First-principles data

[HSE06 on r²SCAN geometries] amorphous InGaZnO4 of low density (4.75 g/cm³), Ga atom (neighbours O at 1.82, 1.86, 1.87 and 1.89 Å; nearest metal In at 2.96 Å; 2.83 Å from the defect) at interstitial H (charge +1; as a hydroxyl; nearest metals In at 2.6 Å, In at 2.6 Å, Ga at 2.8 Å, Zn at 3.4 Å and In at 3.5 Å) (remark: such values missed their lab check; a learned potential made the glass): quadrupole coupling C_Q of ⁷¹Ga = -21.2 MHz, field-gradient asymmetry η = 0.78